{"compound": "V3(PO4)2 (vanadium(II) phosphate)", "space_group": "#64", "method": "r2SCAN+U", "cell volume per atom [Å³/atom]": 10}
{"compound": "Be2B6O11", "space_group": "P-1", "method": "r²SCAN", "cell volume per atom [Å³/atom]": 7}